Simulation summary

| Compound | Space group | Case | Theory | Remark | Result | measured |
|---|---|---|---|---|---|---|
| rutile germania | P4_2/mnm | - | PBE | - | computed Eg^dir 1.257 eV | band gap = 4.68 eV (rutile) |
| CoZnO2 | R-3m | started as R-3m | MACE-MPA-0 (machine-learned potential) | not the ground state | average volume per atom 10.2 Å³ per atom | - |